vdW-DF-cx run on FeLa2LiO6 (space group R-3, #148), point defect Ir_Fe, substituted fraction x = 1/4 (remark: not the ground state) finished: cell spin magnetic moment = 11 μ_B, max. atomic spin moment ms = 2.198 μ_B
WC run on Zn2MgTe3 (space group I-4m2, #119), (100) facet, d_slab = 8.7 Å finished: E_vac − E_VBM = 5.42 eV
DFT-PBEsol run on Ni3Rh4Ge (space group I4/mmm, #139), (100) facet, d_slab = 7.6 Å finished: theoretical energy gap = 0.00 eV
EAM (force field) run on NiCo3Ti8 (space group C2/m, #12) finished: cell volume per atom = 15.4 Å^3/atom
DFT-PBEsol run on InCoIrSc (space group F-43m, #216), point defect Sc_In×, 32-atom supercell (remark: doubtful) finished: N(E) within ~0.4 eV of EF = 0.448 states/eV per atom
DFT-r2SCAN run on Sn4In2NiSc2 (space group Cmmm, #65), (100) facet, d_slab = 8.5 Å finished: work function = 4.26 eV
vdW-DF-cx run on Al3CuY3Ge2 (space group P31m, #157), point defect v_Y×, 27-atom supercell finished: N(E) within ~0.4 eV of EF = 0.423 states/eV per atom
SevenNet-l3i5 (machine-learned potential) run on IrKS2 (space group R3m, #160) finished: C44 = 19.12 GPa, Poisson's ratio from the Hill-averaged bulk and shear moduli = 0.324, speed of sound (longitudinal, polycrystalline) = 4.058 km/s, polycrystalline transverse sound velocity = 2.071 km/s, θD from elastic constants = 251.4 K
BLYP run on YLaS2 (space group R-3m, #166), (11-20) facet, d_slab = 5.9 Å finished: N(E) within ~0.2 eV of EF = 0.603 states/eV per atom
BEEF-vdW run on HfZrAg (space group P4/nmm), Au substituting for Ag, 1 in 8 (remark: doubtful: it includes the strain energy of another functional's geometry) finished: substitutional energy = -0.64 eV
DFT-PBEsol run on LuMn2Ge2 (space group I4/mmm), (100) surface, 7.7 Å film finished: work function = 4.34 eV
DFT-r2SCAN run on VLuO3 (space group Pnma, #62), (001) facet, d_slab = 7.7 Å finished: N(E) within ~0.2 eV of EF = 0.255 states/eV per atom, degree of spin polarisation around EF = 100 %, max. atomic spin moment ms = 1.648 μ_B